Simulation summary

We ran rev-vdW-DF2 on r2SCAN+rVV10 geometries on one Sr atom on suspended single-layer 1H-WS$_{2}$ with two vertically aligned S vacancies, one per face (remark: not checked against measurements) and found that its through-plane migration barrier across the sheet from the landing site is 8.33 eV.

We ran PBEsol on wurtzite-phase GaN (ε = -2% (biaxial), (0001) film, collective wurtzite-to-wurtzite inversion via the layered-hexagonal geometry) and found that its P$_{sp}$ (half the switching charge along c) is 141.9 μC cm⁻².

We ran r2SCAN ΔSCF on r2SCAN+rVV10 geometries on a surface Ge atom (bonded to H and 2 Ge, and to Cl of the adsorbate; level with the adsorbate-free surface's top heavy atom) beside reacted Cl2 (split into Cl (on Ge) and Cl (on Si)) on (100)-oriented Si$_{0.5}$Ge$_{0.5}$ in the 2×1 dimer reconstruction with one chemisorbed H at every dimer atom (coverage 0.82 × 10¹⁴ cm⁻²) (remark: one random arrangement of the alloy; a 3p hole stands in for the 3d one; other products may be lower) and found that its Ge 3d5/2 XPS peak position on a binding-energy scale zeroed at the adsorbate-free surface's vacuum level and calibrated with one measured line is 34.47 eV, its Ge 3d5/2 BE shift from the substrate signal is 0.84 eV, its initial-state contribution to the Ge 3d5/2 core-level shift relative to the substrate peak is 0.52 eV and its final-state (screening) contribution to the Ge 3d5/2 binding energy shift from the substrate line is 0.32 eV.

When the gas-phase EI fragmentation GeH$_{2}$F$_{2}$ + e⁻ → [GeH$_{2}$F]⁺ + F + 2e⁻ is calculated with B2GP-PLYP-D3(BJ)//ωB97X-D3(BJ) (remark: not checked against measurements), the thermochemical threshold at 0 K is 13.74 eV.

When MoO2Cl2 adsorbed on a full inhibitor layer of bis(dimethylamino)dimethylsilane (bound by SiMe2(NMe2)2 + 2 H* → SiC4H13N* + C2H7N; 2.0 per nm²) on OH-terminated a-WO$_{3}$ (4.1 OH/nm²) as a model for tungsten native oxide (10 Pa gas pressure, 1.46 nm² cell) is calculated with transition-state theory on HSE06-D3(BJ)//r2SCAN+rVV10 (remark: not checked against measurements; one patch of a glass that a learned potential made; other bonds change too; with estimated vibrations), the log10 θ$_{eq}$ of the intact molecule at 400 °C, neglecting reactions is -7.1.

When the transition state of the gas-phase oxygen transfer RhCl(CO)2 + N2O → RhOCl(CO)2 + N2 (reaction path with spin multiplicity 1) is calculated with ωB97X-D3(BJ), the modulus of the imaginary frequency ω‡ is 1125 cm^-1, the Hirshfeld charge of the first reactant fragment is 0.03 e and the magnitude of the net spin population on the first reactant's atoms is 0.26.

We ran harmonic transition-state theory on rev-vdW-DF2 on CC(O)O* → CO$_{2}$* + C* on Cu(111) (remark: this method missed its lab check on barriers) and found that its log10 of the forward rate coefficient in s⁻¹ at 200 °C is 5.6, its log10 of the forward rate coefficient in s⁻¹ at 300 °C is 7.0, its log10 of the forward rate coefficient in s⁻¹ at 400 °C is 8.0 and its common logarithm of the rate constant of the back reaction in s⁻¹ per site, at 300 °C and unit coverages is 8.7.

We ran PBEsol on intermetallic CaPtSn (Pnma, orthorhombic) (DFT-r2SCAN optimised structure, b$_{0}$ < a$_{0}$ < c$_{0}$) and found that its resistivity–mean free path product for transport along a, constant-λ approximation is 29.9 ×10⁻¹⁶ Ω m², its product of bulk resistivity and electron mean free path for current along b, with constant mean free path is 16.7 ×10⁻¹⁶ Ω m², its ρ₀λ product along c (constant mean free path approximation) is 17.2 ×10⁻¹⁶ Ω m² and its resistivity times electron mean free path (same λ for all states, from the directional mean of the conductivity) is 19.8 ×10⁻¹⁶ Ω m².

We ran r2SCAN+rVV10//rev-vdW-DF2 on Mo(110) with adsorbed MoOI$_{3}$ (remark: the same calculation in rev-vdW-DF2 missed its lab check on binding energies; some starts fell apart, so it may be short-lived) and found that its free energy of adsorption with harmonic vibrational contributions at 200 °C and 10 Pa is -5.97 eV, its free energy of adsorption with harmonic vibrational contributions at 300 °C and 10 Pa is -5.66 eV and its free energy of adsorption with harmonic vibrational contributions at 400 °C and 10 Pa is -5.35 eV.

We ran ωB97M-V//ωB97X-D3(BJ) on the gas-phase fragmentation of ScOF⁺ to F⁺ and neutral ScO (remark: not checked against measurements) and found that its energy change on dissociation at 0 K is 14.25 eV.

We ran ωB97M-V/SMD//B3LYP-D4 on the aqueous oxidation of the Si-Si bond of SiH2(OH)-SiH2CH3 (a cluster model of carbon-doped silicon) by H2O2 (reactants plus 3 explicit H2O, etchant conc. 1 M, multistep oxidative route) (remark: this method missed its lab check; the change with temperature is unreliable) and found that its overall free-energy barrier ΔG‡ (80 °C, largest climb from the reactants or any earlier minimum) is 125.6 kJ/mol and its decadic logarithm of the Eyring–Polanyi rate per bond in s⁻¹ at 80 °C with etchant at 1 mol dm⁻³ is -5.7.

We ran HSE06 on r2SCAN+rVV10 geometries on monoclinic (P21/c) ZrO2 with N on 3.12% of the anion sites and compensating vacancies on 1.56% of the O sites (clamped to the polar phase's (111) plane at -2% biaxial strain, in its own lowest orientation, Zr32O61N2 cell) (remark: not checked against measurements; the monoclinic phase is strongly distorted) and found that its computed band gap E$_{g}$ (counting any defect levels) is 4.6 eV.

When gaseous RuF6⁺ (quartet, cation of: ruthenium hexafluoride) is calculated with ωB97M-V//ωB97X-D3(BJ) (remark: the doublet is spin-contaminated, so the true gap may differ much; a ground state's spin is unsure; the ion may have a lower form), the electronic energy of the doublet relative to the quartet is 0.00 eV.

We ran DD-PBE0 on HSE06 geometries on a vacancy of O next to interstitial H in monoclinic HfO2 (P21/c) (charge -2, spin 1/2, on the O site with 4 Hf at a mean 2.20 Å, about C1 symmetry, nucleus: Hf with 1 H at 2.05 Å and 6 O at 2.06 to 2.28 Å, 3.22 Å from the atom with the most spin) and found that its integrated spin magnetization in the atom's Voronoi volume is 0.108 electrons.

When Ru (P63/mmc) (in compression along [2-1-10], other stresses relaxed) is calculated with r2SCAN (remark: past the first instability in r2SCAN), the true stress in compression at 14% strain is 115.1 GPa, the true stress in compression at 15.3% strain is 120.8 GPa, the true stress in compression at 16% strain is 118.6 GPa, the true stress in compression at 16.2% strain is 117.4 GPa, the true stress in compression at 16.5% strain is 113.5 GPa and the true stress in compression at 17% strain is 107.9 GPa.

When the reaction Si-H* + MoCl5 → Si-Cl* + MoHCl4 on Si(100)-(2×1):H with one H per dimer atom (1.18 nm² of surface per supercell) is calculated with HSE06-D3(BJ)//r2SCAN+rVV10 (remark: r2SCAN+rVV10 missed its lab check on barriers), the activation barrier from the adsorbed state is 0.73 eV and the transition-state energy relative to the separated reactants is -0.26 eV.

We ran HSE06 on r2SCAN geometries on an O atom (bonded to 3 In and 1 Ga at 1.83 to 2.27 Å) in InGaZnO$_{4}$ in the amorphous phase (melt-quench model no. 5, without defects) (remark: such values missed their lab check; a learned potential made the glass) and found that its C_Q(¹⁷O) is -2.34 MHz.

When the gas-phase reaction SnH3(SiMe3) → SnH3 + SiMe3 is calculated with a collision-limit estimate on PBE0-D3(BJ) (remark: not checked against measurements), the log₁₀ of the upper-bound high-pressure-limit rate coefficient in s⁻¹ at 200 °C is -12.5, the log₁₀ of the upper-bound high-pressure-limit rate coefficient in s⁻¹ at 300 °C is -7.1 and the log₁₀ of the upper-bound high-pressure-limit rate coefficient in s⁻¹ at 400 °C is -3.4.

When O on S's site in free-standing monolayer PdS2 (pentagonal) is calculated with rev-vdW-DF2 (remark: a lower bound, as the guest's own compounds aren't counted; not checked against measurements), the E^f(q = 0) at the S-rich limit, O chemical potential set by gaseous O$_{2}$ is -0.30 eV and the E^f(q = 0) at the Pd-rich limit, O chemical potential set by gaseous O$_{2}$ is -0.59 eV.

When the gas-phase oxidative addition Rh(C2H4)Cp + CH4 → RhH(C2H4)(CH3)Cp is calculated with PBE0-D3(BJ)//ωB97X-D3(BJ) (remark: the same calculation in ωB97M-V missed its lab check on transition metals' reaction enthalpies), the molar reaction enthalpy Δ$_{r}$H at T = 298 K is -30.8 kJ/mol.

When SiCl3OCH3 adsorbed on Si-terminated NbSi2(10-12) is calculated with detailed balance with unit sticking on r2SCAN+rVV10//rev-vdW-DF2 (remark: the same calculation in rev-vdW-DF2 missed its lab check on binding energies), the log10(k$_{des}$/s⁻¹) at 200 °C is 12.2, the log10(k$_{des}$/s⁻¹) at 300 °C is 12.9 and the log10(k$_{des}$/s⁻¹) at 400 °C is 13.4.

We ran rev-vdW-DF2 with HSE06 band edges on S on Te's site in rhombohedral Sb2Te3 (R-3m) (on the 6c site with 3 Sb neighbours at a mean 3.00 Å, with the pure elements as reservoirs) (remark: an unsure finite-size correction; not checked against measurements) and found that its formation energy for E$_{F}$ in the middle of the band gap is -0.05 eV and its equilibrium charge state for a mid-gap Fermi level is 0.00 e.

When the reaction MoCp2* → Mo(Cp)* + (Cp)* on Si-terminated tetragonal MoSi2(112) is calculated with r2SCAN+rVV10//rev-vdW-DF2 (remark: this method puts whole depositions too far uphill; the surface itself rearranges), the reaction energy E$_{rxn}$, non-interacting separate adsorbates is -1.99 eV.

We ran r2SCAN on Sn_Ge at the 30° Shockley partial in Ge (germanium) (Fd$\bar{3}$m, cubic) (Burgers vector 1/6⟨112⟩, line along ⟨110⟩, glide plane (111), core structure: glide set, with its core atoms paired along the line, one defect per 16.1 Å of line) (remark: this method missed its lab check in Si) and found that its binding energy to the dislocation (positive = attractive) at a Fermi level 0.09 eV above the VBM is 0.24 eV and its binding energy to the dislocation (positive = attractive) at a Fermi level 0.23 eV above the VBM is 0.24 eV.

When a 5-atom Ru nanocluster on a bare rutile TiO$_{2}$(110) support (lowest-energy isomer identified, without surface reaction) is calculated with PBEsol (remark: the same calculation in r2SCAN+rVV10 missed its lab check; depends on the slab's thickness), the E$_{b}$ = [n E$_{adatom}$/slab − E$_{cluster}$/slab − (n − 1) E$_{slab}$]/n is 1.94 eV, the energy to remove one atom from the cluster as an isolated adatom is 2.78 eV, the energy per atom relative to the bulk metal is 2.52 eV, the cohesive energy per atom of the adsorbed cluster, including its bonding to the surface, vs. free atoms (positive = bound) is 5.24 eV and the reaction energy for dissociation into adsorbed fragments of 3 and 2 atoms is 3.22 eV.

We ran ωB97M-V//r2SCAN+rVV10 on tetrakis(dimethylamido)hafnium adsorbed on methylated amorphous SiO2 (a model of SiOCH), with 2.8 Si-CH3 and 1.4 OH per nm² (1.45 nm² cell) (remark: not checked against measurements; one patch of a glass that a learned potential made; the slab may have a lower form) and found that its adsorption energy for molecular (undissociated) adsorption, negative if favorable is -1.37 eV.

When P42/nmc-phase HfO$_{2}$ with 6.25% Sn cation substitution and uncompensated vacancies on 3.12% of the O sites (zero pressure, one Hf$_{30}$Sn$_{2}$O$_{62}$ SQS) is calculated with LDA (remark: not checked against measurements), the shortest cell edge in the pseudocubic setting is 5.015 Å, the length of the middle pseudocubic axis is 5.020 Å and the pseudocubic long-axis length is 5.121 Å.

When the gas-phase dissociative electron attachment e⁻ + Se(vinyl) → Se⁻ + C2H3 is calculated with CCSD(T)//ωB97X-D3(BJ) (remark: not checked against measurements), the thermochemical threshold at 0 K is 1.17 eV.

When an isolated 1.18 nm thick (111) slab of Al$_{3}$Sc (scandium trialuminide) (Pm$\bar{3}$m, cubic) (slab of 5 atomic layers, ordered O adlayer (3.5 atoms/nm²) on the top surface) is calculated with PBEsol on rescaled r2SCAN geometries, the density of states at the Fermi energy per conductor atom is 0.365 states/(eV atom).

We ran DD-PBE0 on H_i in a-In-Ga-Zn-O (In:Ga:Zn = 2:2:1) (remark: a learned potential made the glass; not checked against measurements; some of its traps are shallow in r2SCAN, and may ionise in a larger cell) and found that its spread (σ) between samples of the ε(+1/-1) level, each charge at its own most stable site is 0.24 eV.

We ran r2SCAN + Boltzmann transport on intermetallic SrCu$_{2}$Ga (R$\bar{3}$m, rhombohedral) (remark: this method missed its lab check) and found that its phonon-limited electrical resistivity along a at 373 K is 12.5 μΩ cm, its electrical resistivity due to phonon scattering at 373 K, current along c is 120 μΩ cm and its phonon-limited electrical resistivity at 373 K, averaged over directions is 17.8 μΩ cm.

When monoclinic Hf$_{0.5}$Zr$_{0.5}$O$_{2}$, space group P21/c, with Ce substituted on 3.12% of the cation sublattice (zero pressure, one Zr$_{16}$Hf$_{15}$CeO$_{64}$ SQS) is calculated with HSE06 (remark: not checked against measurements), the computed band gap E$_{g}$ (counting any defect levels) is 4.2 eV.